First-principles data

ordered Ge0.75Si0.25 (P-4m2), In substitutional on Si (In(Si)), 1 in every 16 substituted
functional: DFT (PBEsol)
unit cell dimension a: 3.974 Å
length of lattice vector c: 5.624 Å
mean distance between the dopant and its 4 nearest neighbours: 2.561 Å
volume change per atom: 0.937 %